DFT results

At the HSE level, Ba₂CdAsP [Ima2, orthorhombic] shows a ΔE_mix vs. Ibam Ba₂CdAs₂ and Ibam Ba₂CdP₂ of 1.969 meV per atom.